1. Ce2HfO6 (No. 71): GGA-PBEsol calculated density 8.371 g cm⁻³, mean nearest-neighbour (NN) spacing 2.225 Å, unit-cell parameter a 3.745 Å, b-axis lattice constant 5.276 Å, c 11.14 Å, minimum pair distance r_min around Hf sites 2.185 Å
2. ordered Si0.25Ge0.75 (No. 115): GGA-PBEsol calculated density 4.638 g cm⁻³, mean nearest-neighbour (NN) spacing 2.418 Å, unit-cell parameter a 3.965 Å, c 5.602 Å, average distance from the Si site to its 4 nearest neighbors 2.408 Å